{"compound": "Mg₃Si₂", "space_group": "P4₃2₁2, #96", "system": "(100) face, film thickness 7.8 Å", "method": "r2SCAN", "vacuum work function [eV]": 3.84}
{"compound": "CoPTe", "space_group": "Pmn2₁, #31", "method": "LDA", "DOS near EF (about ±0.2 eV) [states/eV per atom]": 0.219}
{"compound": "TiRuFeGe", "space_group": "F4̄3m, #216", "system": "(110) face, film thickness 10.4 Å", "method": "PBEsol", "surface energy σ [J/m^2]": 2.50}
{"compound": "Ta₄Mo₃", "space_group": "R3̄m, #166", "method": "r2SCAN-L", "formation energy [eV per atom]": -0.17}
{"compound": "Y₂PtTe", "space_group": "R3̄m, #166", "system": "(112̄0) face, film thickness 4.1 Å", "method": "r2SCAN", "CBM depth below vacuum [eV]": 3.44}
{"compound": "Rb2AgCuBr4Cl2", "space_group": "I4/mmm", "system": "O substituting for Cl, 1 in 8", "method": "PBEsol", "lattice parameter a [Å]": 7.328, "c-axis length [Å]": 10.05, "average of the 2 shortest interatomic distances from the doping site [Å]": 1.908, "volume change per atom [%]": -1.149}
{"compound": "Sc₃Rh₂In₃", "space_group": "P6̄2m, #189", "system": "(101̄0) face, film thickness 12.8 Å", "method": "LDA", "remark": "doubtful", "DOS near EF (about ±0.2 eV) [states/eV per atom]": 0.635}
{"compound": "Sc₈C₃N", "space_group": "R3̄m, #166", "system": "neutral H interstitial, supercell size: 48 atoms", "method": "GAM", "DOS near EF (about ±0.4 eV) [states/eV per atom]": 0.603}
{"compound": "CePtBi", "space_group": "F-43m", "system": "(110) surface, 9.6 Å film", "method": "LDA", "DOS near EF (about ±0.2 eV) [states/eV per atom]": 3.257, "near-EF spin polarization [%]": 80.62, "largest local spin magnetic moment μ_spin [μ_B]": 0.799}
{"compound": "Co₃GaC", "space_group": "Pm3̄m, #221", "system": "substitutional Al on the Ga site, on 1 of 7 sublattice sites", "method": "PBEsol", "DOS near EF (about ±0.4 eV) [states/eV per atom]": 0.755}
{"compound": "BaPtGa₃", "space_group": "I4mm, #107", "system": "neutral antisite Ga on the Pt sublattice, 25-atom cell, μi = μi(pure element)", "method": "HSE06", "remark": "doubtful: it includes the strain energy of another functional's geometry", "defect formation enthalpy ΔHf [eV]": 1.06}
{"compound": "K2AuAsS4", "space_group": "P21/m", "system": "neutral K vacancy (6-fold site), 32-atom cell, from the pure elements", "method": "PET-MAD-S 1.6+D3(BJ) (machine-learned potential)", "defect formation enthalpy ΔHf [eV]": 3.83}